Simulation summary

According to r2SCAN+rVV10, a surface Si atom (bonded to 3 Si, and to Cl of the adsorbate; 1.6 Å below the adsorbate-free surface's top heavy atom) beside reacted ZrCl4 (split into Cl3FZr (with F from the slab, on F) and Cl (on Si)) on F-terminated Si(111) (one F per top-layer Si atom) (adsorbed at a surface density of 0.87 × 10¹⁴ per cm²) (remark: an idealized termination; other products may be lower) has a lower end of the Si–Si bond-length range of 2.33 Å, a longest Si–Si bond of 2.36 Å and a distance from surface Si to the bonded Cl atom of the adsorbate of 2.08 Å.